Calculated properties

| compound | functional | remark | result |
|---|---|---|---|
| Ir (001)/LaPO4 (010) | r2SCAN+rVV10 | this method failed a lab check: a work of adhesion's change between two substrates | work of separation 0.910 J m-2; min(W_sep, 2γ_metal) 0.906 J m-2; θc 138 deg |
| Fm-3m Al(100) on P42/mnm IrO2(110) | r2SCAN+rVV10 | - | work of separation 3.77 J m-2; d_min (film–substrate) 1.78 Å; contact potential difference (CPD) -1.63 eV |
| Pm-3m TiRu(100) on P42/mnm Ti2N(110), fit 3 | r2SCAN+rVV10 | - | work of separation 5.88 J m-2; d_min (film–substrate) 2.40 Å; contact potential difference (CPD) 0.527 eV |
| Pnma BaCu2Se2(001) on P-421m BaTe3(101) | r2SCAN+rVV10 | - | work of separation 0.986 J m-2; d_min (film–substrate) 2.54 Å; potential step due to the interface dipole 1.05 eV |
| film of NbSe3 (001) on BaSnO3 (110) | r2SCAN+rVV10 | this method failed a lab check: work of separation | work of separation 0.934 J m-2 |
| film of ZrGeTe4 (010) on InSb (110) | r2SCAN+rVV10 | - | work of separation 0.192 J m-2; d_min (film–substrate) 3.06 Å; potential step due to the interface dipole 0.276 eV |
| film of NaBr (100) on RbDyO2 (0001) | r2SCAN+rVV10 | - | work of separation 0.119 J m-2; d_min (film–substrate) 3.86 Å; potential step due to the interface dipole 0.254 eV |
| film of KBr (100) on hexagonal BN (0001) | r2SCAN+rVV10 | - | work of separation 0.250 J m-2; d_min (film–substrate) 3.41 Å; potential step due to the interface dipole 0.197 eV |
| Fm-3m HfN(100) on I-42d CuInTe2(001) | r2SCAN+rVV10 | this method failed a lab check: work of separation | work of separation 1.53 J m-2 |
| Fm-3m BaSe(100) on F-43m Li2AgSb(100) | r2SCAN+rVV10 | - | work of separation 0.834 J m-2; d_min (film–substrate) 2.75 Å; potential step due to the interface dipole -1.15 eV |
| film of Ti2N (111) on AlInAs2 (112) [zincblende (110)] | r2SCAN+rVV10 | this method failed a lab check: work of separation | work of separation 2.38 J m-2 |
| film of Si (100) on tetragonal GeO2 (100) | r2SCAN+rVV10 | - | work of separation 2.07 J m-2; d_min (film–substrate) 1.63 Å; potential step due to the interface dipole -0.887 eV |
| film of Na (110) on MoP2 (111), coincidence cell 4 | r2SCAN+rVV10 | - | work of separation 1.35 J m-2; d_min (film–substrate) 2.78 Å; contact potential difference (CPD) -1.90 eV |
| film of Cu (100) on MgIn2S4 (100) | r2SCAN+rVV10 | this method failed a lab check: work of separation | work of separation 1.56 J m-2 |
| film of La2Hf2O7 (110) on NbFeSb (110) | r2SCAN+rVV10 | - | work of separation 1.10 J m-2; d_min (film–substrate) 1.98 Å; potential step due to the interface dipole -1.22 eV |
| film of InGaO3 (0001) on Pd3P2S8 (0001) | r2SCAN+rVV10 | - | work of separation 0.473 J m-2; d_min (film–substrate) 2.58 Å; potential step due to the interface dipole 0.621 eV |